DFT results

MACE-MPA-0 (machine-learned potential) gives Cu2 Mg1 S1 Se1 Si1 Te2 (Cm) a K0 of 51 GPa.

r²SCAN predicts that In1 N4 Sc2 Y1 (I4/mmm) (+2% uniaxial deformation along [110]) has a strain energy of 4.542 meV/atom and a tension-positive uniaxial stress of 5.879 GPa.